First-principles data

According to MACE-MPA-0 (machine-learned potential), Mo₂WRh₅ in Amm2 has a speed of sound (shear waves, polycrystal) of 3.289 km/s and a Debye characteristic temperature from elastic data of 447.9 K.
At the DFT (PBEsol) level, Na₂AsPS₄ in P1 shows a speed of sound (shear waves, polycrystal) of 1.855 km/s and a Debye characteristic temperature from elastic data of 218.0 K.
According to HSE06 hybrid DFT, Rb4Pd2SeS3 in Cm has a speed of sound (shear waves, polycrystal) of 1.905 km/s and a Debye characteristic temperature from elastic data of 209.6 K.
According to r2SCAN meta-GGA, KNaLi₂Be₄SbP₃ in Cm has a speed of sound (shear waves, polycrystal) of 3.328 km/s and a Debye characteristic temperature from elastic data of 421.9 K.
At the DFT (PBEsol) level, Au₄SnGe₃As₄ in P1 shows a speed of sound (shear waves, polycrystal) of 1.875 km/s and a Debye characteristic temperature from elastic data of 222.7 K.
At the DFT (PBEsol) level, W₂CoIr₃ in R-3m (remark: not the ground state) shows a speed of sound (shear waves, polycrystal) of 2.848 km/s and a Debye characteristic temperature from elastic data of 390.1 K.
At the DFT (PBEsol) level, LiAgO in Cmmm shows a speed of sound (shear waves, polycrystal) of 2.534 km/s and a Debye characteristic temperature from elastic data of 369.6 K.
According to HSE12s, TaGeAs in P3₂12 has a speed of sound (shear waves, polycrystal) of 2.788 km/s and a Debye characteristic temperature from elastic data of 365.4 K.
According to DFT (PBEsol), Ta₃Ti₂CN₄ in P3m1 has a speed of sound (shear waves, polycrystal) of 4.062 km/s and a Debye characteristic temperature from elastic data of 615.4 K.
According to DFT (PBEsol), MgCd₂BeS₄ in Pm has a speed of sound (shear waves, polycrystal) of 2.416 km/s and a Debye characteristic temperature from elastic data of 291.9 K.
According to DFT (PBEsol), KTlCu₂Br₄ in I222 has a speed of sound (shear waves, polycrystal) of 1.010 km/s and a Debye characteristic temperature from elastic data of 109.5 K.
At the DFT (PBEsol) level, TaPt₂ in Immm shows a speed of sound (shear waves, polycrystal) of 2.454 km/s and a Debye characteristic temperature from elastic data of 327.4 K.
According to DFT (PBEsol), Cs2SrPb2Se2S2 in C2/m has a speed of sound (shear waves, polycrystal) of 1.339 km/s and a Debye characteristic temperature from elastic data of 137.8 K.
According to DFT (PBEsol), Mn4Al3GaGe4 in I4mm has a speed of sound (shear waves, polycrystal) of 3.247 km/s and a Debye characteristic temperature from elastic data of 443.4 K.
According to PET-OMat-S (machine-learned potential), Cu₃In₂FeS₆ in C2 (remark: not the ground state) has a speed of sound (shear waves, polycrystal) of 2.339 km/s and a Debye characteristic temperature from elastic data of 285.6 K.
At the DFT (PBEsol) level, InGa₄P₅ in I-4 shows a speed of sound (shear waves, polycrystal) of 3.324 km/s and a Debye characteristic temperature from elastic data of 397.9 K.
According to EAM (force field), TiFeCo₃Au in R3m has a speed of sound (shear waves, polycrystal) of 2.562 km/s and a Debye characteristic temperature from elastic data of 362.2 K.
According to MACE-MPA-0 (machine-learned potential), Sr₆As₃ICl₂ in C2/m has a speed of sound (shear waves, polycrystal) of 2.064 km/s and a Debye characteristic temperature from elastic data of 211.3 K.
According to SG4, Ir₂PtNi in Pmmm has a speed of sound (shear waves, polycrystal) of 2.710 km/s and a Debye characteristic temperature from elastic data of 379.3 K.
At the DFT (PBEsol) level, Ba₂SrIn₂AsP₃ in Cm shows a speed of sound (shear waves, polycrystal) of 2.154 km/s and a Debye characteristic temperature from elastic data of 236.2 K.
At the MACE-MPA-0 (machine-learned potential) level, CuInAlGa3O8 in R3m shows a speed of sound (shear waves, polycrystal) of 3.214 km/s and a Debye characteristic temperature from elastic data of 481.7 K.
According to PET-OMat-S (machine-learned potential), TaNb3Pt in Cm has a speed of sound (shear waves, polycrystal) of 2.219 km/s and a Debye characteristic temperature from elastic data of 285.3 K.
According to DFT (PBEsol), Zn₅S₄Se in Imm2 has a speed of sound (shear waves, polycrystal) of 2.732 km/s and a Debye characteristic temperature from elastic data of 336.2 K.
At the DFT (PBEsol) level, Ga6N5As in P31m shows a speed of sound (shear waves, polycrystal) of 3.775 km/s and a Debye characteristic temperature from elastic data of 533.8 K.